Calculated properties

At the hybrid DFT (HSE06) level, Cu2SiS2Se (0 1 0) (Imm2, No. 44) (film thickness 11.0 Å) shows an electron affinity χ of 3.80 eV.
According to hybrid DFT (HSE06), MoCr (1 1 0) (Pm-3m, No. 221) (film thickness 8.4 Å) (remark: doubtful: it includes the strain energy of another functional's geometry) has a surface energy of 3.53 J/m2.